{"formula": "pyrite-type RuS2", "sg": "Pa-3", "xc": "r2SCAN meta-GGA", "mean atoms-in-molecules (AIM) basin volume for Ru [Å3]": 13.7, "mean atoms-in-molecules (AIM) basin volume for S [Å3]": 15.5}
{"formula": "magnesium platinum antimonide Mg₅Pt₆Sb", "sg": "Immm", "xc": "r2SCAN meta-GGA", "mean atoms-in-molecules (AIM) basin volume for Mg [Å3]": 5.2, "mean atoms-in-molecules (AIM) basin volume for Pt [Å3]": 24.6, "mean atoms-in-molecules (AIM) basin volume for Sb [Å3]": 17.9}
{"formula": "yttrium rhodium iridium silicide Y₂Rh₃IrSi₄", "sg": "P4̄m2", "xc": "r2SCAN meta-GGA", "mean atoms-in-molecules (AIM) basin volume for Y [Å3]": 14.6, "mean atoms-in-molecules (AIM) basin volume for Rh [Å3]": 18.8, "mean atoms-in-molecules (AIM) basin volume for Ir [Å3]": 22.3, "mean atoms-in-molecules (AIM) basin volume for Si [Å3]": 13.7}
{"formula": "Y5AsTe5", "sg": "C2/m", "xc": "r2SCAN+rVV10", "mean atoms-in-molecules (AIM) basin volume for Y [Å3]": 16.5, "mean atoms-in-molecules (AIM) basin volume for As [Å3]": 35.9, "mean atoms-in-molecules (AIM) basin volume for Te [Å3]": 42.9}
{"formula": "hafnium niobium boride Hf₂NbB₂", "sg": "P4/mbm", "xc": "r2SCAN meta-GGA", "mean atoms-in-molecules (AIM) basin volume for Hf [Å3]": 13.3, "mean atoms-in-molecules (AIM) basin volume for Nb [Å3]": 17.0, "mean atoms-in-molecules (AIM) basin volume for B [Å3]": 12.9}
{"formula": "barium europium platinum oxide Ba₄EuPt₃O₁₂", "sg": "C2/m", "xc": "r2SCAN meta-GGA", "mean atoms-in-molecules (AIM) basin volume for Ba [Å3]": 23.6, "mean atoms-in-molecules (AIM) basin volume for Eu [Å3]": 14.1, "mean atoms-in-molecules (AIM) basin volume for Pt [Å3]": 12.3, "mean atoms-in-molecules (AIM) basin volume for O [Å3]": 13.3}
{"formula": "C₃H₁₀CdCl₃N", "sg": "Pnma", "xc": "r2SCAN+rVV10", "mean atoms-in-molecules (AIM) basin volume for N [Å3]": 9.0, "mean atoms-in-molecules (AIM) basin volume for H [Å3]": 5.7, "mean atoms-in-molecules (AIM) basin volume for Cd [Å3]": 15.8, "mean atoms-in-molecules (AIM) basin volume for C [Å3]": 9.6, "mean atoms-in-molecules (AIM) basin volume for Cl [Å3]": 31.2}
{"formula": "O7 Rh1 Sb1 Y2", "sg": "Imma", "xc": "r2SCAN meta-GGA", "mean atoms-in-molecules (AIM) basin volume for Y [Å3]": 12.2, "mean atoms-in-molecules (AIM) basin volume for Rh [Å3]": 12.6, "mean atoms-in-molecules (AIM) basin volume for Sb [Å3]": 9.1, "mean atoms-in-molecules (AIM) basin volume for O [Å3]": 12.6}
{"formula": "Ag1 K1 O7 S2", "sg": "P1̄", "xc": "r2SCAN meta-GGA", "mean atoms-in-molecules (AIM) basin volume for K [Å3]": 19.9, "mean atoms-in-molecules (AIM) basin volume for Ag [Å3]": 19.0, "mean atoms-in-molecules (AIM) basin volume for S [Å3]": 3.8, "mean atoms-in-molecules (AIM) basin volume for O [Å3]": 15.8}
{"formula": "magnesium titanium oxide MgTi₂O₅", "sg": "Cmcm", "xc": "r2SCAN meta-GGA", "mean atoms-in-molecules (AIM) basin volume for Mg [Å3]": 5.0, "mean atoms-in-molecules (AIM) basin volume for Ti [Å3]": 7.9, "mean atoms-in-molecules (AIM) basin volume for O [Å3]": 16.7}
{"formula": "strontium platinum aluminum germanide Sr₂Pt₃AlGe₄", "sg": "P4̄m2", "xc": "r2SCAN meta-GGA", "mean atoms-in-molecules (AIM) basin volume for Sr [Å3]": 17.7, "mean atoms-in-molecules (AIM) basin volume for Pt [Å3]": 25.1, "mean atoms-in-molecules (AIM) basin volume for Al [Å3]": 10.1, "mean atoms-in-molecules (AIM) basin volume for Ge [Å3]": 19.3}
{"formula": "potassium cobalt rhodium fluoride KCoRhF₆", "sg": "P312", "xc": "r2SCAN+U", "mean atoms-in-molecules (AIM) basin volume for K [Å3]": 20.2, "mean atoms-in-molecules (AIM) basin volume for Co [Å3]": 9.4, "mean atoms-in-molecules (AIM) basin volume for Rh [Å3]": 12.1, "mean atoms-in-molecules (AIM) basin volume for F [Å3]": 15.1}
{"formula": "LiSrHg2F8", "sg": "P-1", "xc": "r2SCAN meta-GGA", "mean atoms-in-molecules (AIM) basin volume for Li [Å3]": 3.7, "mean atoms-in-molecules (AIM) basin volume for Sr [Å3]": 16.0, "mean atoms-in-molecules (AIM) basin volume for Hg [Å3]": 17.1, "mean atoms-in-molecules (AIM) basin volume for F [Å3]": 14.7}
{"formula": "ScNiPtAl", "sg": "F-43m", "xc": "r2SCAN meta-GGA", "mean atoms-in-molecules (AIM) basin volume for Sc [Å3]": 9.4, "mean atoms-in-molecules (AIM) basin volume for Ni [Å3]": 15.8, "mean atoms-in-molecules (AIM) basin volume for Pt [Å3]": 26.5, "mean atoms-in-molecules (AIM) basin volume for Al [Å3]": 7.7}
{"formula": "gadolinium yttrium nitride Gd₅YN₆", "sg": "C2/m", "xc": "r2SCAN meta-GGA", "mean atoms-in-molecules (AIM) basin volume for Gd [Å3]": 15.1, "mean atoms-in-molecules (AIM) basin volume for Y [Å3]": 13.2, "mean atoms-in-molecules (AIM) basin volume for N [Å3]": 15.7}
{"formula": "Mg₂CoNi₂Zn₅ intermetallic", "sg": "P4/mbm", "xc": "r2SCAN meta-GGA", "mean atoms-in-molecules (AIM) basin volume for Mg [Å3]": 5.9, "mean atoms-in-molecules (AIM) basin volume for Co [Å3]": 15.2, "mean atoms-in-molecules (AIM) basin volume for Ni [Å3]": 16.6, "mean atoms-in-molecules (AIM) basin volume for Zn [Å3]": 16.0}
{"formula": "lithium thallium manganese bromide LiTl₂MnBr₅", "sg": "Cmc2₁", "xc": "r2SCAN+U+rVV10", "mean atoms-in-molecules (AIM) basin volume for Li [Å3]": 3.8, "mean atoms-in-molecules (AIM) basin volume for Tl [Å3]": 30.6, "mean atoms-in-molecules (AIM) basin volume for Mn [Å3]": 12.7, "mean atoms-in-molecules (AIM) basin volume for Br [Å3]": 36.6}
{"formula": "LaCuAsP", "sg": "Imm2", "xc": "r2SCAN meta-GGA", "mean atoms-in-molecules (AIM) basin volume for La [Å3]": 21.1, "mean atoms-in-molecules (AIM) basin volume for Cu [Å3]": 13.7, "mean atoms-in-molecules (AIM) basin volume for As [Å3]": 24.2, "mean atoms-in-molecules (AIM) basin volume for P [Å3]": 22.7}
{"formula": "Ba₂Cd intermetallic", "sg": "I4/mmm", "xc": "r2SCAN+rVV10", "mean atoms-in-molecules (AIM) basin volume for Ba [Å3]": 43.0, "mean atoms-in-molecules (AIM) basin volume for Cd [Å3]": 51.9}
{"formula": "calcium bismuth nitride Ca₉Bi₃N₂", "sg": "P3̄m1", "xc": "r2SCAN+rVV10", "mean atoms-in-molecules (AIM) basin volume for Ca [Å3]": 15.6, "mean atoms-in-molecules (AIM) basin volume for Bi [Å3]": 55.3, "mean atoms-in-molecules (AIM) basin volume for N [Å3]": 19.7}
{"formula": "SrZrIr₂Al intermetallic", "sg": "I4̄m2", "xc": "r2SCAN meta-GGA", "mean atoms-in-molecules (AIM) basin volume for Sr [Å3]": 17.9, "mean atoms-in-molecules (AIM) basin volume for Zr [Å3]": 14.8, "mean atoms-in-molecules (AIM) basin volume for Ir [Å3]": 31.8, "mean atoms-in-molecules (AIM) basin volume for Al [Å3]": 8.6}
{"formula": "radium lanthanum copper telluride RaLaCuTe₃", "sg": "Cmcm", "xc": "r2SCAN+rVV10", "mean atoms-in-molecules (AIM) basin volume for Ra [Å3]": 32.7, "mean atoms-in-molecules (AIM) basin volume for La [Å3]": 22.8, "mean atoms-in-molecules (AIM) basin volume for Cu [Å3]": 17.2, "mean atoms-in-molecules (AIM) basin volume for Te [Å3]": 44.0}
{"formula": "manganese palladium oxide Mn₃PdO₈", "sg": "R3̄m", "xc": "r2SCAN+U+rVV10", "mean atoms-in-molecules (AIM) basin volume for Mn [Å3]": 6.9, "mean atoms-in-molecules (AIM) basin volume for Pd [Å3]": 10.9, "mean atoms-in-molecules (AIM) basin volume for O [Å3]": 12.1}
{"formula": "Ta₅Nb₂Mn intermetallic", "sg": "Pbam", "xc": "r2SCAN meta-GGA", "mean atoms-in-molecules (AIM) basin volume for Ta [Å3]": 18.1, "mean atoms-in-molecules (AIM) basin volume for Nb [Å3]": 16.8, "mean atoms-in-molecules (AIM) basin volume for Mn [Å3]": 15.6}